- In2Ga4AlSb7 (R3m), +3% biaxial strain in the (11-20) plane: r2SCAN lattice constant a 4.514 Å, lattice constant c 78.28 Å, density 5.123 g/cm³, mean distance to the nearest neighbour 2.725 Å, shortest distance from In to its first shell of neighbours 2.799 Å, longest distance from In to its first shell of neighbours 2.897 Å
- K3AuSn4 (Pmmn), at 2 GPa: HSE06 calculated smallest direct gap 0.830 eV
- TaAg6Sb (P4/mmm, #123): HSE06 (remark: doubtful: it relaxed to a cell whose proportions differ from the given one's by over 8%) density of states within about 0.2 eV of the Fermi level 0.394 states/eV per atom, shear modulus (Hill average) 17.79 GPa, Young's modulus (Hill average) 50.41 GPa, elastic constant C11 130.5 GPa, elastic constant C12 77.10 GPa, elastic constant C13 98.75 GPa
- Ti2Co4IrPt (P4/mmm, #123): optB86b-vdW density of states within about 0.2 eV of the Fermi level 1.034 states/eV per atom
- C12O12Ru4S4 (I-43m), at 4.5 GPa: GLLB-SC (remark: doubtful) hole mass (harmonic mean over directions) 4.972 m_e
- Mn2Al5Ga (Pbam, #55): PET-OMat-S (machine-learned potential) (remark: not the ground state) formation energy -0.15 eV/atom
- MgCdZnHgTe4 (Pmm2, #25), +2% uniaxial deformation along [010], cell otherwise fixed: HSE12s calculated band gap 1.44 eV
- Lu3Co2Zn (P4/mmm): PET-OMat-S (machine-learned potential) elastic constant C44 45.09 GPa, Poisson's ratio (Hill average) 0.271, longitudinal speed of sound in a polycrystal 3.492 km/s, transverse speed of sound in a polycrystal 1.958 km/s, elastic Debye temperature 244.1 K